With HSE06 (relaxed in HSE06), we obtain for the F-for-O substitution in amorphous Ga-Zn oxide with 2 Ga to every 1 Zn (O site originally coordinated by two Ga (1.84, 1.88 Å) and one Zn (1.96 Å), Fermi level at the CBM, referenced to ½F2 and ½O2) (remark: a learned potential made the glass; not checked against measurements; one site in one model; includes a lasting rearrangement of the glass) a defect formation energy E^f[X^q] for q = +1 of -0.37 eV. Calculations on adsorbed PtO(CH2CHCH2) on Pt(111) with r²SCAN+rVV10//rev-vdW-DF2 (remark: the same calculation in rev-vdW-DF2 missed its lab check) yield a formation energy taking Pt(s), CH4(g), H2O(g) and H2(g) as the reference states of 4.12 eV. With optB88-vdW//rev-vdW-DF2, we obtain for adsorbed CH3C(O)2CHC(CH)O on Rh(100) (remark: the same calculation in rev-vdW-DF2 missed its lab check) a ΔE_f (vs. CH4(g), H2O(g), H2(g)) of 5.20 eV. Calculations on the SiH3SiH2 adsorbate on the Si termination of NiSi2(111) with an existing PF3 adlayer (1.7 PF3 nm⁻²) (slab area 1.15 × 10⁻¹⁴ cm² per cell) with optB88-vdW//rev-vdW-DF2 (remark: the same calculation in rev-vdW-DF2 missed its lab check on clean surfaces; an adsorbed state may be short-lived) yield a formation energy referenced to gas-phase SiH4 and H2 of -0.91 eV and an E_ads − E_ads(clean surface), positive if weaker of -0.16 eV. Calculations on CHCHNH(ads) on CoSi2(110) with Co/Si termination with r²SCAN+rVV10//rev-vdW-DF2 (remark: the same calculation in rev-vdW-DF2 missed its lab check) yield a ΔE_f (vs. CH4(g), NH3(g), H2(g)) of 1.37 eV. Calculations on vacant P site near the interface of pseudomorphic In0.5Ga0.5P on GaAs(001) (0.7 Å into the In0.5Ga0.5P from interface 1, at a site bonded to 3 Ga + 1 In, Fermi level at the VBM of GaAs, against black P) with HISS (remark: one site in one model; not converged with the cell's size; not checked against measurements) yield an E^f (q = -1) of 4.54 eV and an E^f (q = -2) of 6.07 eV. Calculations on atomic C adsorbed on Al-terminated D023-ZrAl3(110) with RPBE//rev-vdW-DF2 (remark: the same calculation in rev-vdW-DF2 missed its lab check) yield a formation energy referenced to gas-phase CH4 and H2 of 2.37 eV. Calculations on OH adsorbed on Si-terminated tetragonal WSi2(112) precovered with 14.5 O per nm² (1.24 nm² cell) with rev-vdW-DF2 (remark: this method missed its lab check on clean surfaces; the surface itself rearranges; the layer rearranges into a higher form than its reference, and a lower one may exist; the layer has a lower arrangement that the search missed; may include a further rebuilding of the surface) yield a formation energy referenced to gas-phase H2O and H2 of -1.80 eV and an E_ads − E_ads(clean surface), positive if weaker of -0.41 eV.